First-principles data

compound  symmetry  system  method  remark  result
amorphous gallium-zinc oxide (1:1 Ga:Zn)  -  Ga atom (neighbours O at 1.83, 1.86 and 1.89 Å; H at 1.58 Å; nearest metal Zn at 2.98 Å; 1.58 Å from the defect) at an O vacancy holding one H (charge -1; as H on metal; the missing O was bonded to 2 Ga and 1 Zn; nearest metals Ga at 1.9 Å, Zn at 1.9 Å, Ga at 2.4 Å, Zn at 3.2 Å and Ga at 3.3 Å)  HSE06 on r2SCAN geometries  such values missed their lab check; a learned potential made the glass; metals trap two of the electrons, and in HSE06 such forms are almost never as stable as charge +1  quadrupole coupling C_Q of ⁷¹Ga -20.3 MHz; field-gradient asymmetry η 0.45
pre-reaction complex of the gas-phase protolysis Al(CH3)3 + (CH3)3CNH2 → Al((CH3)3CNH)(CH3)2 + CH4  -  singlet spin state  ωB97M-V//ωB97X-D3(BJ)  not checked against measurements  enthalpy at 298 K relative to the separated reactants -109.2 kJ/mol
regular Si-O bond near the interface of SiO2 on the polar faces of 4H-SiC  -  0.1 Å into the amorphous SiO2 from interface 1, the Si face, (0001), of 4H-SiC against SiO2, total charge 0, reaction: Si-O + H2 → Si-H + H-O  HISS  one path at one site in one model; not checked against measurements  reverse barrier 0.89 eV
gaseous AlHMe  -  name: hydrido(methyl)aluminium  ωB97X-D3(BJ)  -  zero-point energy 1.101 eV; lowest harmonic wavenumber 119 cm-1; highest harmonic wavenumber 3148 cm-1
hydroxylated monoclinic HfO2(-111) with 2.3×10¹⁴ cm⁻² terminal and 2.3×10¹⁴ cm⁻² bridging OH groups  -  reaction O-H* + SiH2(NEt2)2 → O-SiH2(NEt2)* + HNEt2 (first ligand exchange), periodic surface cell, 1.31 nm²  r2SCAN+rVV10  the reference surface relaxed to a lower form  Bader charge of the reacting H atom at the transition state 0.58 e; Bader charge of the reacting Si atom at the transition state 3.08 e; Bader charge of the reacting N atom at the transition state -1.42 e
thiophene adsorbed on bare NiSi(010), in the setting Pnma, whose b is the shortest axis  -  molecularly adsorbed at 0.89 per nm²  r2SCAN+rVV10  the thin slab distorts; the surface is metastable, as it has a lower form  shortest bond from adsorbate S to surface Si 2.47 Å; shortest bond from adsorbate C to surface Ni 2.10 Å; shortest bond from adsorbate C to surface Si 1.95 Å; largest change in C-C bond length on adsorption 0.187 Å; largest change in S-C bond length on adsorption 0.155 Å; largest change in C-H bond length on adsorption 0.015 Å
MgAl2O4 spinel  Fd-3m  Cr on Al's site  r2SCAN with HSE06 band edges  a further charge may be stable; this method missed its lab check  lowest stable charge -1 e
one Ga atom on a free-standing trigonal-prismatic (1H) MoS2 monolayer missing two adjacent S atoms from its upper face  -  -  rev-vdW-DF2 on r2SCAN+rVV10 geometries  the same calculation in r2SCAN+rVV10 missed its lab check  binding energy (at its deepest site, against the free atom, positive if bound) 2.47 eV; energy relative to the free atom (at the transition state for passing through) 1.22 eV; energy relative to an adatom on the pristine sheet (at its deepest site) -1.15 eV; energy relative to an adatom on the pristine sheet (at the transition state for passing through) 2.54 eV